r²SCAN gives MnFe₃ (space group Fm-3m) a formation energy per atom of 0.12 eV atom⁻¹. r²SCAN+rVV10 gives AlRuSbS₂ (space group Pca2₁) a formation energy per atom of -0.68 eV atom⁻¹.